First-principles data

When neutral Va_Si (site 7 of 8) in monoclinic SnGe5Si8 (space group Cm) (28-atom cell) is calculated with HSE, the calculated HOMO-LUMO gap is 0.000 eV.
When In_Cd in orthorhombic magnesium cadmium selenide MgCdSe2 (space group Pmc2_1) (1 in 8) is calculated with r²SCAN, the calculated width of the largest electronic gap close to EF is 1.837 eV and the calculated HOMO-LUMO gap is 0.000 eV.
When the (11-20) surface of rhombohedral intermetallic SrPtAl2 (space group R-3m) (6.5 Å film) is calculated with GGA-PBEsol (remark: doubtful), the DOS within ~0.2 eV of EF is 0.864 states/eV per atom.
When neutral Ir_Al (4-fold site) in trigonal iridium aluminum silicide IrAl6Si2 (space group P31m) (27-atom cell, from the pure elements) is calculated with rev-vdW-DF2 (remark: doubtful: it includes the strain energy of another functional's geometry), the E_form is -0.49 eV.
We ran vdW-DF3-opt1 on neutral Va_W (14-fold site) in tetragonal intermetallic Nb3W2Mo (space group P4mm) (24-atom cell) and found that its DOS within ~0.4 eV of EF is 0.820 states/eV per atom.
We ran MACE-MPA-0 (machine-learned potential) on tetragonal barium lanthanum magnesium silicide Ba3LaMg10Si6 (space group I4mm) and found that its Hill shear modulus is 30.51 GPa, its E_Hill is 74.55 GPa, its maximum zone-centre vibrational frequency of the computational cell is 310.9 cm⁻¹, its energy of mixing ΔE_mix (reference states: La2Mg5Si3 and Ba2Mg5Si3, both in space group P4mm) is 17.40 meV atom⁻¹, its Poisson's ratio (Hill) is 0.222 and its vL (polycrystal) is 5.152 km/s.
We ran r²SCAN on neutral Zr_Bi in hexagonal intermetallic Zr6GaBi2 (space group P-62m) (27-atom cell) and found that its mean outward NN displacement Δr around the defect is -0.018 Å and its maximum host-atom displacement is 0.091 Å.
When Mg5Pt6Al (space group Immm) is calculated with SCAN+rVV10, the DOS within ~0.4 eV of EF is 0.212 states/eV per atom.
We ran DFT-LDA on spinel Ni2GeO4 and found that its calculated width of the largest electronic gap close to EF is 0.392 eV and its calculated HOMO-LUMO gap is 0.392 eV.
We ran GGA-PBEsol on neutral Va_Zn in cubic intermetallic WFe4Zn (space group F-43m) (24-atom cell, from the pure elements) and found that its E_form is 2.39 eV.
We ran MACE-MPA-0 (machine-learned potential) on orthorhombic intermetallic Nb3WMo8 (space group Immm) and found that its volume per atom is 16.3 Å^3/atom.
We ran r²SCAN+D3(BJ) on a two-dimensional crystal of monoclinic HfZrS2Te2 (space group C2/m) (1 layer) and found that its WF is 5.06 eV.
We ran GGA-PBEsol on tetragonal rubidium potassium cadmium oxide RbKCdO2 (space group I4mm) and found that its Debye temperature from elastic constants is 212.7 K.
We ran r²SCAN on a slab model of the (010) surface of intermetallic Fe2CoPt3 (about 11 Å thick ({110} on the underlying tetragonal axes), with Mn for the outermost Fe) and found that its DOS within ~0.2 eV of EF is 0.560 states/eV per atom, its spin polarization near the Fermi level is -47.00 % and its largest atomic spin magnetic moment is 4.359 Bohr magnetons.
We ran HSE on monoclinic intermetallic Au4Ag2Cd2Sn (space group C2/m) (remark: doubtful: the cell and its end members may not have kept one structure) and found that its energy of mixing ΔE_mix (reference states: Au4Ag2Cd3 and Au4Ag2Sn3, both in space group C2/m) is 10.80 meV atom⁻¹.
When SnGe2SiSe4S4 (space group P2) is calculated with HSE, the formation energy from the elements is -0.42 eV/atom.
When neutral Cd_i in trigonal Cd7HgS6Te2 (space group P3m1) (48-atom cell, from the pure elements) is calculated with TM (remark: doubtful: it includes the strain energy of another functional's geometry), the E_form is 1.45 eV.
We ran GGA-PBEsol on a (100) film of Ca2Pd2Cu (about 7 Å thick (on the ordered crystal's own axes), with Mg for the outermost Ca) and found that its WF is 4.13 eV.
When Ba substituting for Cs in CsRb3Cu2P2 (space group Pm) (1 in 4) is calculated with HSE, the calculated width of the largest electronic gap close to EF is 1.658 eV and the calculated HOMO-LUMO gap is 0.000 eV.
When the (100) surface of tetragonal barium palladium tin antimonide BaPd2SnSb (space group P4/nmm) (7.0 Å film) is calculated with HSE, the DOS within ~0.2 eV of EF is 0.519 states/eV per atom.
When hexagonal intermetallic BaAg2Al (space group P6_3/mmc) is calculated with v2-sregTM, the calculated VBM–CBM gap is 0.00 eV.
We ran GGA-PBEsol on Co substituting for Rh (site 1 of 2) in Ca2Rh4NiB4 (space group Fmmm) (1 in 12) (remark: doubtful: the average over energy may be far from the value at the Fermi level itself, and can even change the other way) and found that its DOS within ~0.4 eV of EF is 0.218 states/eV per atom.
When a neutral H vacancy (14-fold site) in Sr7H12Br2 (space group P-6) (63-atom cell) is calculated with DD-r²SCANH, the calculated width of the largest electronic gap close to EF is 2.695 eV, the calculated HOMO-LUMO gap is 2.468 eV, the net spin magnetisation per cell is 1 Bohr magnetons and the largest atomic spin magnetic moment is 0.026 Bohr magnetons.
When the (001) surface of orthorhombic hafnium niobium antimonide HfNb2Sb (space group Cmcm) (3.6 Å film) is calculated with HSE, the DOS within ~0.2 eV of EF is 0.894 states/eV per atom.
When the (0001) surface of Ti2Pd2Sn (space group R-3m) (4.7 Å film) is calculated with r²SCAN+D3(BJ)-ATM, the WF is 4.26 eV.
When Nb substituting for Ta in Ta4CuGa (space group P4/mcc) (1 in 16) is calculated with r²SCAN, the unit cell dimension a is 6.261 Å, the lattice parameter c is 5.010 Å, the average distance from the dopant site to its 5 nearest neighbors is 2.690 Å and the lattice volume change on a per-atom basis is 0.090 %.
We ran DFT-LDA on Bi_In in monoclinic manganese cobalt indium nitride MnCo2InN (space group P2/m) (1 in 6) (remark: not the ground state) and found that its DOS within ~0.4 eV of EF is 1.143 states/eV per atom, its spin polarization near the Fermi level is -23.96 %, its net spin magnetisation per cell is 22.34 Bohr magnetons and its largest atomic spin magnetic moment is 2.314 Bohr magnetons.
When orthorhombic intermetallic ScIrGa2 (space group Cmcm) is calculated with r²SCAN, the formation energy from the elements is -0.80 eV/atom.
We ran r²SCAN+SOC on the (110) surface of monoclinic intermetallic Pd8ZnIn2 (space group C2/m) (7.8 Å film) (remark: doubtful: it includes the strain energy of another functional's geometry) and found that its E_surf is 1.56 J m⁻².
We ran r²SCAN+rVV10 on the (010) surface of orthorhombic calcium nickel phosphide CaNi2P4 (space group Fddd) (9.2 Å film) and found that its E_surf is 1.28 J m⁻².
When the (001) surface of tetragonal scandium niobium germanide ScNbGe (space group I4/mmm) (7.4 Å film) is calculated with HSE12, the WF is 2.81 eV.
We ran GGA-PBEsol on the (110) surface of orthorhombic Cu2HgGeS2Te2 (space group Fmm2) (5.8 Å film) and found that its IP is 5.53 eV.